r²SCAN gives Al13Ta3O21 [P-3] a strain at the best simple match to SrTiO3(111) that keeps its symmetry of 0.6 %.
r²SCAN gives In3SnO6 [R-3] a strain at the best simple match to SrTiO3(111) that keeps its symmetry of 3.9 %.